DFT results

hexagonal Ho(OH)$_3$ was studied in DFT (r2SCAN), where its dω/dP of the highest-frequency phonon equals 2.1 cm-1/GPa, its mode Grüneisen parameter of the highest-frequency phonon equals 0.05, its minimum Grüneisen coefficient of vibrational modes with wavenumbers of at least 50 cm-1 equals -10.2 and its incompressibility equals 85 GPa. RbBS$_2$ in R$\bar{3}$c was studied in r2SCAN+rVV10, where its convex hull distance ΔE$_{hull}$ equals 0.0 meV/atom, its atomisation energy per atom equals 4.34 eV per atom and its theoretical density equals 2.51 g/cm3. LaMnSbO in P4/nmm (at 300 K) was studied in DFT (r2SCAN), where its phonon frequency at which cumulative κ$_{lat}$ reaches 50% of the total equals 51 cm-1 and its phonon frequency at which cumulative κ$_{lat}$ reaches 90% of the total equals 172 cm-1. Ag$_2$CdSnSe$_3$S in Cm was studied in r2SCAN + SOC (remark: The undoped crystal's own electrons and holes change the coefficient by 10 μV/K or more up to 10¹⁹ per cm³ at 600 K and up to 10²⁰ at 900 K, and the second set's often at heavier doping and lower temperature too. Those values, of which some even have their sign reversed, hang on the gap, and on giving electrons and holes the same relaxation time. r2SCAN usually makes a gap too narrow. HSE06 gives these bands a gap of 0.81 eV), where its intrinsic charge-carrier density (n$_i$, 300 K) equals 2.2e+16 cm^-3, its intrinsic charge-carrier density (n$_i$, 600 K) equals 9.6e+17 cm^-3 and its intrinsic charge-carrier density (n$_i$, 900 K) equals 5e+18 cm^-3. Within DFT (r2SCAN), LaInPO in R$\bar{3}$m is found to have a theoretical band gap of 1.90 eV. Within r2SCAN+rVV10, Sr6SeS5 in C2/m (at 600 K) is found to have an ω at 50% κ$_{ph}$ accumulation (100 nm grains) of 69 cm-1 and an ω at 90% κ$_{ph}$ accumulation (100 nm grains) of 131 cm-1. manganese carbonate (MnCO3) in P2/c, #13 was studied in r2SCAN+U, where its per-axis rms displacement of Mn atoms from equilibrium at 0 K equals 0.045 Å, its per-axis rms displacement of C atoms from equilibrium at 0 K equals 0.051 Å and its per-axis rms displacement of O atoms from equilibrium at 0 K equals 0.062 Å. CB electrons in YWB$_4$ in Pbam was studied in r2SCAN + SOC (remark: The undoped crystal's own electrons and holes change the coefficient by 10 μV/K or more up to 10¹⁸ per cm³ at 300 K, up to 10¹⁹ at 600 K and up to 10²⁰ at 900 K, and the second set's often at heavier doping and lower temperature too. Those values hang on the gap, and on giving electrons and holes the same relaxation time. r2SCAN usually makes a gap too narrow. HSE06 gives these bands a gap of 0.44 eV), where its S (600 K, doping 1e+18 cm⁻³) equals -39 μV/K, its S (600 K, doping 1e+19 cm⁻³) equals -185 μV/K, its S (600 K, doping 1e+20 cm⁻³) equals -280 μV/K and its S (600 K, doping 1e+21 cm⁻³) equals -112 μV/K.